DFT results

With rev-vdW-DF2, we obtain for a substitutional Sc impurity at the Hf site (Sc_{Hf}) in HfTiNiSi₂ [#119] (on 1 of 5 sublattice sites) (remark: doubtful: it includes the strain energy of another functional's geometry) a ΔE_sub of -0.48 eV. Calculations on a substitutional vanadium impurity at the Ta site in Ta₂GaC MAX phase [#194] (on 1 of 16 sublattice sites) with MACE-MPA-0 (machine-learned potential) yield a ΔE_sub of 0.03 eV. Calculations on a substitutional Pb impurity at the Al site (Pb_{Al}) in Al₂B₅N₇ [#5] (on 1 of 6 sublattice sites) with DFT (PBEsol) yield a ΔE_sub of 9.66 eV. Calculations on a substitutional Mo impurity at the Hf site (Mo_{Hf}) in Hf₂Ni₉As [#123] (on 1 of 8 sublattice sites) with r2SCAN+SOC (remark: doubtful: it includes the strain energy of another functional's geometry) yield a ΔE_sub of 2.37 eV.